Calculated properties

r²SCAN+rVV10 predicts that BaCaMgP₂ (Cmc2₁) has an energy above hull of 0.0 meV/atom, a cohesive energy of 3.95 eV/atom and a density of 3.34 g/cm³.
HSE06 + spin-orbit coupling gives holes in BaLaAgS₃ (Cmcm) a highest power factor over relaxation time (300 K) of 11 ×10¹⁰ W/(m K² s), a highest power factor over relaxation time (600 K) of 27 ×10¹⁰ W/(m K² s) and a highest power factor over relaxation time (900 K) of 40 ×10¹⁰ W/(m K² s).